Relaxed structures from a DFT study of the ligand transfer F* + HCl → Cl* + HF, which hands Cl to a top In atom (originally bonded to 6 F) on InF3(01-12)

They can include metastable forms and reference structures, such as a clean host or a free molecule. Learned potentials proposed many of the starting structures, and made any amorphous part.

A slab (ClF72HIn24), relaxed in r2SCAN+rVV10 with the first 24 atoms held:
98
Lattice="11.4597 0 0 5.7299 10.2496 0 0 0 25" pbc="T T F"
F 4.925 1.24 6.003
F 10.655 1.24 6.003
F 7.801 6.435 6
F 13.531 6.436 6
F 10.554 8.828 6.565
F 16.284 8.828 6.565
F 7.689 9.105 6.56
F 13.419 9.105 6.56
F 5.389 3.709 6.727
F 11.118 3.709 6.727
F 2.524 3.971 6.723
F 8.254 3.971 6.723
In 0.406 0.037 7.272
In 6.136 0.037 7.272
F 1.966 1.437 7.312
F 7.696 1.437 7.312
In 3.796 2.465 7.317
In 9.526 2.465 7.317
In 6.662 5.218 7.319
In 12.392 5.218 7.319
F 4.825 6.239 7.313
F 10.555 6.239 7.314
In 9 7.645 7.278
In 14.73 7.645 7.277
F 4.731 0.997 8.481
F 10.447 0.983 8.477
F 7.572 6.705 8.469
F 13.291 6.714 8.465
F 9.625 8.362 9.132
F 15.359 8.377 9.121
F 6.768 9.572 9.122
F 12.498 9.578 9.119
F 3.696 3.338 9.201
F 9.481 3.342 9.204
F 6.624 4.297 9.182
F 12.339 4.302 9.191
F 11.556 6.734 10.519
F 5.84 6.766 10.503
F 3.004 0.878 10.575
F 8.741 0.875 10.63
F 8.803 5.894 10.64
F 14.531 5.908 10.612
F 5.951 1.765 10.698
F 11.688 1.751 10.689
In 4.081 2.563 11.106
In 9.836 2.567 11.115
In 6.936 5.104 11.089
In 12.688 5.102 11.091
In 9.794 7.645 11.1
In 15.525 7.658 11.084
In 6.952 10.235 11.099
In 12.665 10.239 11.093
F 7.953 8.478 11.529
F 13.654 8.458 11.465
F 5.082 4.308 11.557
F 10.864 9.348 11.577
F 16.614 9.35 11.583
F 2.303 3.443 11.725
F 8.056 3.454 11.657
F 10.903 4.24 11.702
F 4.268 1.78 13.034
F 7.207 5.949 12.979
F 13.007 5.913 12.993
F 4.433 6.921 12.999
F 10.166 6.897 13.016
F 7.072 0.622 13.072
F 1.452 0.677 13.055
F 10.031 1.816 13.067
F 6.343 3.485 13.678
F 14.871 9.274 13.692
F 9.182 9.215 13.875
F 12.06 3.517 14.191
F 3.564 4.184 14.592
F 8.993 4.03 14.656
In 7.167 5.021 14.838
F 6.284 8.79 14.775
In 2.01 0.034 14.947
In 4.888 2.582 14.854
In 13.17 5.113 14.89
In 10.122 7.662 14.943
In 4.436 7.864 14.856
F 12.004 8.602 14.87
In 13.403 10.129 14.92
In 10.411 2.539 14.968
F 11.357 6.07 15.455
F 5.636 6.302 15.489
F 8.467 6.491 15.472
F 14.282 6.711 15.482
F 6.005 0.976 15.569
F 11.783 1.078 15.597
F 8.758 1.489 15.615
F 3.163 1.661 15.554
F 6.086 3.758 16.151
F 14.796 9.12 16.178
F 10.846 3.408 16.822
F 12.967 4.236 16.779
Cl 9.072 9.081 16.768
H 11.907 3.818 16.873

A slab (ClF72HIn24), relaxed in r2SCAN+rVV10 with the first 24 atoms held:
98
Lattice="11.4597 0 0 5.7299 10.2496 0 0 0 25" pbc="T T F"
F 4.925 1.24 6.003
F 10.655 1.24 6.003
F 7.801 6.435 6
F 13.531 6.436 6
F 10.554 8.828 6.565
F 16.284 8.828 6.565
F 7.689 9.105 6.56
F 13.419 9.105 6.56
F 5.389 3.709 6.727
F 11.118 3.709 6.727
F 2.524 3.971 6.723
F 8.254 3.971 6.723
In 0.406 0.037 7.272
In 6.136 0.037 7.272
F 1.966 1.437 7.312
F 7.696 1.437 7.312
In 3.796 2.465 7.317
In 9.526 2.465 7.317
In 6.662 5.218 7.319
In 12.392 5.218 7.319
F 4.825 6.239 7.313
F 10.555 6.239 7.314
In 9 7.645 7.278
In 14.73 7.645 7.277
F 4.734 0.999 8.485
F 10.456 0.993 8.479
F 7.553 6.723 8.46
F 13.284 6.726 8.459
F 9.628 8.367 9.129
F 15.346 8.382 9.128
F 6.751 9.582 9.135
F 12.495 9.574 9.13
F 3.716 3.349 9.189
F 9.456 3.348 9.194
F 6.626 4.299 9.182
F 12.341 4.324 9.195
F 5.852 6.774 10.519
F 11.592 6.795 10.549
F 2.998 0.873 10.601
F 8.728 0.884 10.577
F 8.79 5.922 10.611
F 14.5 5.939 10.625
F 5.958 1.762 10.713
F 11.694 1.764 10.691
In 4.09 2.565 11.089
In 9.828 2.561 11.095
In 6.947 5.103 11.087
In 12.663 5.111 11.113
In 9.795 7.658 11.1
In 15.534 7.658 11.084
In 6.934 10.239 11.117
In 12.675 10.237 11.105
F 7.943 8.48 11.515
F 5.087 4.314 11.551
F 10.818 4.304 11.587
F 13.733 8.532 11.611
F 10.872 9.36 11.591
F 16.588 9.361 11.617
F 2.318 3.461 11.665
F 8.058 3.455 11.678
F 4.226 1.84 13.042
F 10.032 1.791 13.029
F 7.248 5.87 13.002
F 12.963 5.906 13.022
F 4.419 6.897 12.997
F 10.133 6.861 13.002
F 1.38 0.654 13.09
F 7.183 0.674 13.066
F 6.306 3.437 13.687
F 12.093 3.472 13.741
F 9.152 9.215 13.819
F 14.902 9.204 14.214
F 11.918 8.693 14.628
F 6.337 8.608 14.695
F 9.176 3.989 14.756
F 3.398 4.147 14.838
In 7.299 4.874 14.832
In 10.632 2.506 14.887
In 4.801 2.617 14.885
In 12.948 5.008 14.896
In 4.515 7.592 14.937
In 10.105 7.696 14.902
In 7.697 10.177 14.95
In 13.284 10.237 14.979
F 8.494 6.443 15.437
F 3.09 1.598 15.522
F 5.68 6.017 15.479
F 11.362 6.198 15.545
F 14.179 6.599 15.471
F 5.861 0.993 15.591
F 8.941 1.454 15.564
F 11.755 0.944 15.65
F 6.196 3.615 16.157
F 11.853 3.7 16.181
F 15.754 8.454 16.833
Cl 9.051 9.035 16.76
F 13.68 9.39 16.848
H 14.721 8.923 16.913

A slab (ClF71In24), relaxed in r2SCAN+rVV10 with the first 24 atoms held:
96
Lattice="11.4597 0 0 5.7299 10.2496 0 0 0 25" pbc="T T F"
F 4.925 1.24 6.003
F 10.655 1.24 6.003
F 7.801 6.435 6
F 13.531 6.436 6
F 10.554 8.828 6.565
F 16.284 8.828 6.565
F 7.689 9.105 6.56
F 13.419 9.105 6.56
F 5.389 3.709 6.727
F 11.118 3.709 6.727
F 2.524 3.971 6.723
F 8.254 3.971 6.723
In 0.406 0.037 7.272
In 6.136 0.037 7.272
F 1.966 1.437 7.312
F 7.696 1.437 7.312
In 3.796 2.465 7.317
In 9.526 2.465 7.317
In 6.662 5.218 7.319
In 12.392 5.218 7.319
F 4.825 6.239 7.313
F 10.555 6.239 7.314
In 9 7.645 7.278
In 14.73 7.645 7.277
F 4.724 0.991 8.481
F 10.463 0.998 8.484
F 7.561 6.717 8.464
F 13.287 6.721 8.462
F 9.626 8.369 9.129
F 15.356 8.372 9.126
F 6.769 9.588 9.131
F 12.493 9.578 9.123
F 3.717 3.341 9.196
F 9.448 3.333 9.202
F 6.615 4.304 9.185
F 12.35 4.305 9.188
F 5.838 6.771 10.519
F 11.573 6.761 10.521
F 3.001 0.872 10.612
F 8.74 0.865 10.619
F 8.786 5.917 10.627
F 14.517 5.908 10.615
F 5.96 1.761 10.695
F 11.683 1.756 10.734
In 4.094 2.562 11.098
In 9.818 2.562 11.113
In 6.936 5.109 11.091
In 12.672 5.101 11.099
In 9.799 7.651 11.093
In 15.515 7.651 11.091
In 6.942 10.23 11.116
In 12.666 10.234 11.1
F 7.954 8.476 11.53
F 13.652 8.457 11.484
F 5.091 4.303 11.58
F 10.822 4.305 11.58
F 16.601 9.343 11.582
F 10.861 9.358 11.593
F 2.318 3.448 11.68
F 8.042 3.456 11.67
F 4.275 1.808 13.041
F 7.231 5.903 13
F 12.989 5.895 13.011
F 4.412 6.873 12.999
F 10.179 6.906 13.01
F 1.377 0.612 13.107
F 7.116 0.645 13.071
F 9.962 1.851 13.082
F 6.347 3.465 13.721
F 12.048 3.47 13.736
F 14.889 9.223 13.717
F 9.139 9.214 13.866
F 3.396 4.037 14.781
F 11.988 8.705 14.827
In 4.879 2.556 14.884
In 10.586 2.582 14.93
F 9.058 4.002 14.903
In 7.198 4.989 14.866
In 12.978 4.96 14.869
In 4.331 7.734 14.887
In 10.137 7.712 14.922
F 6.16 8.757 14.894
In 13.472 10.175 14.918
In 7.685 10.192 14.989
F 8.462 6.518 15.41
F 5.605 6.223 15.479
F 11.365 6.168 15.482
F 14.203 6.499 15.497
F 6.123 1.046 15.613
F 9 1.421 15.632
F 3.218 1.513 15.566
F 11.821 1.08 15.672
F 6.076 3.749 16.179
F 11.857 3.738 16.2
F 14.681 8.982 16.197
Cl 9.049 9.02 16.796
